Calculated properties

compound & space group & case & theory & remark & result \\
\hline
PtCo3GeSi3 & Pm & (001) biaxial strain, ε∥ = +2.4%, ε⊥ = 0 & vdW-DF-cx & - & total DOS at the Fermi energy 0.383 states/eV per atom \\
Au2BrI & Amm2 & - & PBE+D3(BJ) & - & total DOS at the Fermi energy 0.082 states/eV per atom \\
TiTa3C4 & Pmmm & constrained to the ZrTa3C4 lattice & optB86b-vdW & doubtful: the k-mesh, or the interpolation on it, may be too coarse & total DOS at the Fermi energy 0.386 states/eV per atom \\
Ge3Sn3Si2 & Cm & 1.5 GPa & SCAN & - & total DOS at the Fermi energy 0.020 states/eV per atom \\
BaCaTiNbO6 & P4mm & 5 GPa & PBEsol & - & total DOS at the Fermi energy 0.202 states/eV per atom \\
W2AlNi & Pmm2 & at 8 GPa & PBEsol & - & total DOS at the Fermi energy 0.964 states/eV per atom; mean Fermi velocity ⟨vF⟩ 2.655 10⁵ m/s \\
CdCu3O4 & Pm & +3.6% biaxial strain in the (001) plane & PBEsol & - & total DOS at the Fermi energy 0.666 states/eV per atom; avg. in-plane stress (+ = tension) 4.196 GPa \\
PdNiSi2 & Pmn21 & - & LDA & - & total DOS at the Fermi energy 0.294 states/eV per atom \\